Computed values

Within DFT-HSE06, Zn on Si's site next to interstitial Cr in diamond cubic Si (Fd-3m) (charge 0, spin 2, about Cs symmetry, nucleus: Si with 4 Si at 2.33 to 2.42 Å and 1 Cr at 2.54 Å, 2.54 Å from the atom with the most spin, mean of 2 alike) (remark: the isotropic part lacks core polarization) is found to have a ²⁹Si Fermi contact term of 7.35 MHz and an axial component b of the ²⁹Si hyperfine tensor (A∥ = a + 2b) of 0.92 MHz.
Within r2SCAN+rVV10, the reaction Sn* + 4 F* + 4 CF3COOH(g) → Sn vacancy + Sn(CF3COO)4(g) + 4 HF(g) at a top Sn atom (originally bonded to 5 O and 1 F) on SnO$_2$(110) (rutile, fluorinated, F coverage 9.3 nm⁻²) (1.29 nm² cell) (remark: this method missed its lab check on which materials etch; sensitive to the slab's thickness) is found to have a net reaction energy per atom removed of 5.61 eV.